When orthorhombic calcium tellurate [Pbcn, no. 60] is calculated with r2SCAN, the vibrational contribution to the free energy at 50 K is 71 meV/atom, the vibrational contribution to the free energy at 100 K is 69 meV/atom, the vibrational contribution to the free energy at 200 K is 61 meV/atom, the vibrational contribution to the free energy at 298 K is 45 meV/atom, the vibrational contribution to the free energy at 600 K is -38 meV/atom and the vibrational contribution to the free energy at 1000 K is -202 meV/atom.
When rhombohedral K4ZnAs2 [R-3m, no. 166] is calculated with r2SCAN+rVV10, the vibrational contribution to the free energy at 50 K is 19 meV/atom, the vibrational contribution to the free energy at 100 K is 12 meV/atom, the vibrational contribution to the free energy at 200 K is -17 meV/atom, the vibrational contribution to the free energy at 298 K is -57 meV/atom, the vibrational contribution to the free energy at 600 K is -226 meV/atom and the vibrational contribution to the free energy at 1000 K is -509 meV/atom.
We ran r2SCAN+U on NiSn(PO4)2 [P21/m] and found that its vibrational contribution to the free energy at 50 K is 92 meV/atom, its vibrational contribution to the free energy at 100 K is 90 meV/atom, its vibrational contribution to the free energy at 200 K is 84 meV/atom, its vibrational contribution to the free energy at 298 K is 71 meV/atom, its vibrational contribution to the free energy at 600 K is 0.0 meV/atom and its vibrational contribution to the free energy at 1000 K is -146 meV/atom.
When tetragonal spinel manganese orthotitanate is calculated with r2SCAN+U, the vibrational contribution to the free energy at 50 K is 62 meV/atom, the vibrational contribution to the free energy at 100 K is 61 meV/atom, the vibrational contribution to the free energy at 200 K is 52 meV/atom, the vibrational contribution to the free energy at 298 K is 36 meV/atom, the vibrational contribution to the free energy at 600 K is -52 meV/atom and the vibrational contribution to the free energy at 1000 K is -224 meV/atom.
We ran r2SCAN on hexagonal close-packed nickel and found that its vibrational contribution to the free energy at 50 K is 36 meV/atom, its vibrational contribution to the free energy at 100 K is 34 meV/atom, its vibrational contribution to the free energy at 200 K is 19 meV/atom, its vibrational contribution to the free energy at 298 K is -6 meV/atom, its vibrational contribution to the free energy at 600 K is -124 meV/atom and its vibrational contribution to the free energy at 1000 K is -340 meV/atom.
We ran r2SCAN on trigonal TlMnAs3S6 [P31c, no. 159] and found that its vibrational contribution to the free energy at 50 K is 32 meV/atom, its vibrational contribution to the free energy at 100 K is 27 meV/atom, its vibrational contribution to the free energy at 200 K is 5 meV/atom, its vibrational contribution to the free energy at 298 K is -27 meV/atom, its vibrational contribution to the free energy at 600 K is -168 meV/atom and its vibrational contribution to the free energy at 1000 K is -414 meV/atom.
When tetragonal CMTC [I-4, no. 82] is calculated with r2SCAN, the vibrational contribution to the free energy at 50 K is 82 meV/atom, the vibrational contribution to the free energy at 100 K is 77 meV/atom, the vibrational contribution to the free energy at 200 K is 59 meV/atom, the vibrational contribution to the free energy at 298 K is 33 meV/atom, the vibrational contribution to the free energy at 600 K is -84 meV/atom and the vibrational contribution to the free energy at 1000 K is -290 meV/atom.
We ran r2SCAN on rhombohedral InAlO2 [R-3m, no. 166] and found that its vibrational contribution to the free energy at 50 K is 70 meV/atom, its vibrational contribution to the free energy at 100 K is 69 meV/atom, its vibrational contribution to the free energy at 200 K is 61 meV/atom, its vibrational contribution to the free energy at 298 K is 46 meV/atom, its vibrational contribution to the free energy at 600 K is -35 meV/atom and its vibrational contribution to the free energy at 1000 K is -198 meV/atom.
We ran r2SCAN+rVV10 on orthorhombic Rb2CuCl3 [Pnma, no. 62] and found that its vibrational contribution to the free energy at 50 K is 20 meV/atom, its vibrational contribution to the free energy at 100 K is 14 meV/atom, its vibrational contribution to the free energy at 200 K is -14 meV/atom, its vibrational contribution to the free energy at 298 K is -53 meV/atom, its vibrational contribution to the free energy at 600 K is -216 meV/atom and its vibrational contribution to the free energy at 1000 K is -493 meV/atom.
We ran r2SCAN+rVV10 on trigonal BaCa2Bi2 [P-3m1, no. 164] and found that its vibrational contribution to the free energy at 50 K is 18 meV/atom, its vibrational contribution to the free energy at 100 K is 10 meV/atom, its vibrational contribution to the free energy at 200 K is -21 meV/atom, its vibrational contribution to the free energy at 298 K is -63 meV/atom, its vibrational contribution to the free energy at 600 K is -237 meV/atom and its vibrational contribution to the free energy at 1000 K is -528 meV/atom.
We ran r2SCAN+rVV10 on trigonal BaCa2P2 [P-3m1, no. 164] and found that its vibrational contribution to the free energy at 50 K is 31 meV/atom, its vibrational contribution to the free energy at 100 K is 27 meV/atom, its vibrational contribution to the free energy at 200 K is 8 meV/atom, its vibrational contribution to the free energy at 298 K is -22 meV/atom, its vibrational contribution to the free energy at 600 K is -156 meV/atom and its vibrational contribution to the free energy at 1000 K is -394 meV/atom.
We ran r2SCAN on HfSiS [P4/nmm] and found that its vibrational contribution to the free energy at 50 K is 45 meV/atom, its vibrational contribution to the free energy at 100 K is 44 meV/atom, its vibrational contribution to the free energy at 200 K is 32 meV/atom, its vibrational contribution to the free energy at 298 K is 10 meV/atom, its vibrational contribution to the free energy at 600 K is -95 meV/atom and its vibrational contribution to the free energy at 1000 K is -293 meV/atom.
We ran r2SCAN+U on ZnAlVO4 [Imma] and found that its vibrational contribution to the free energy at 50 K is 76 meV/atom, its vibrational contribution to the free energy at 100 K is 75 meV/atom, its vibrational contribution to the free energy at 200 K is 69 meV/atom, its vibrational contribution to the free energy at 298 K is 57 meV/atom, its vibrational contribution to the free energy at 600 K is -14 meV/atom and its vibrational contribution to the free energy at 1000 K is -163 meV/atom.
When orthorhombic YMoN3 [Ama2, no. 40] is calculated with r2SCAN, the vibrational contribution to the free energy at 50 K is 71 meV/atom, the vibrational contribution to the free energy at 100 K is 70 meV/atom, the vibrational contribution to the free energy at 200 K is 61 meV/atom, the vibrational contribution to the free energy at 298 K is 44 meV/atom, the vibrational contribution to the free energy at 600 K is -41 meV/atom and the vibrational contribution to the free energy at 1000 K is -209 meV/atom.
When monoclinic RbCrCl3 [C2/c, no. 15] is calculated with r2SCAN+U+rVV10, the vibrational contribution to the free energy at 50 K is 26 meV/atom, the vibrational contribution to the free energy at 100 K is 20 meV/atom, the vibrational contribution to the free energy at 200 K is -5 meV/atom, the vibrational contribution to the free energy at 298 K is -40 meV/atom, the vibrational contribution to the free energy at 600 K is -193 meV/atom and the vibrational contribution to the free energy at 1000 K is -454 meV/atom.
We ran r2SCAN on sillenite-type bismuth silicon oxide and found that its vibrational contribution to the free energy at 50 K is 53 meV/atom, its vibrational contribution to the free energy at 100 K is 49 meV/atom, its vibrational contribution to the free energy at 200 K is 34 meV/atom, its vibrational contribution to the free energy at 298 K is 9 meV/atom, its vibrational contribution to the free energy at 600 K is -103 meV/atom and its vibrational contribution to the free energy at 1000 K is -309 meV/atom.
When rhombohedral NaSr3RhO6 [R-3c, no. 167] is calculated with r2SCAN, the vibrational contribution to the free energy at 50 K is 53 meV/atom, the vibrational contribution to the free energy at 100 K is 51 meV/atom, the vibrational contribution to the free energy at 200 K is 40 meV/atom, the vibrational contribution to the free energy at 298 K is 20 meV/atom, the vibrational contribution to the free energy at 600 K is -78 meV/atom and the vibrational contribution to the free energy at 1000 K is -267 meV/atom.
When tetragonal nickel tantalate [P4_2/mnm, no. 136] is calculated with r2SCAN+U, the vibrational contribution to the free energy at 50 K is 68 meV/atom, the vibrational contribution to the free energy at 100 K is 66 meV/atom, the vibrational contribution to the free energy at 200 K is 57 meV/atom, the vibrational contribution to the free energy at 298 K is 41 meV/atom, the vibrational contribution to the free energy at 600 K is -45 meV/atom and the vibrational contribution to the free energy at 1000 K is -215 meV/atom.
When Rh(SO4)F [P-1] is calculated with r2SCAN, the vibrational contribution to the free energy at 50 K is 91 meV/atom, the vibrational contribution to the free energy at 100 K is 90 meV/atom, the vibrational contribution to the free energy at 200 K is 83 meV/atom, the vibrational contribution to the free energy at 298 K is 70 meV/atom, the vibrational contribution to the free energy at 600 K is -2 meV/atom and the vibrational contribution to the free energy at 1000 K is -149 meV/atom.
When Cs2Na2IrO4 [C2/m] is calculated with r2SCAN, the vibrational contribution to the free energy at 50 K is 43 meV/atom, the vibrational contribution to the free energy at 100 K is 39 meV/atom, the vibrational contribution to the free energy at 200 K is 21 meV/atom, the vibrational contribution to the free energy at 298 K is -7 meV/atom, the vibrational contribution to the free energy at 600 K is -133 meV/atom and the vibrational contribution to the free energy at 1000 K is -358 meV/atom.
We ran r2SCAN on Sr2LaIrO6 [R-3] and found that its vibrational contribution to the free energy at 50 K is 51 meV/atom, its vibrational contribution to the free energy at 100 K is 48 meV/atom, its vibrational contribution to the free energy at 200 K is 34 meV/atom, its vibrational contribution to the free energy at 298 K is 12 meV/atom, its vibrational contribution to the free energy at 600 K is -96 meV/atom and its vibrational contribution to the free energy at 1000 K is -296 meV/atom.
We ran r2SCAN+U on cubic Ni4TiGeO8 [F-43m, no. 216] and found that its vibrational contribution to the free energy at 50 K is 70 meV/atom, its vibrational contribution to the free energy at 100 K is 69 meV/atom, its vibrational contribution to the free energy at 200 K is 62 meV/atom, its vibrational contribution to the free energy at 298 K is 49 meV/atom, its vibrational contribution to the free energy at 600 K is -29 meV/atom and its vibrational contribution to the free energy at 1000 K is -188 meV/atom.
When NiBi2 [C2/m] is calculated with r2SCAN+rVV10, the vibrational contribution to the free energy at 50 K is 17 meV/atom, the vibrational contribution to the free energy at 100 K is 8 meV/atom, the vibrational contribution to the free energy at 200 K is -23 meV/atom, the vibrational contribution to the free energy at 298 K is -66 meV/atom, the vibrational contribution to the free energy at 600 K is -243 meV/atom and the vibrational contribution to the free energy at 1000 K is -538 meV/atom.
When cubic calcium gallate [Fd-3m, no. 227] is calculated with r2SCAN, the vibrational contribution to the free energy at 50 K is 65 meV/atom, the vibrational contribution to the free energy at 100 K is 63 meV/atom, the vibrational contribution to the free energy at 200 K is 55 meV/atom, the vibrational contribution to the free energy at 298 K is 39 meV/atom, the vibrational contribution to the free energy at 600 K is -45 meV/atom and the vibrational contribution to the free energy at 1000 K is -213 meV/atom.